{"compound": "MnNiSe2(10-10) surface", "space_group": "P-3m1, #164", "system": "film thickness 9.4 Å", "method": "r²SCAN", "work function φ [eV]": 5.36}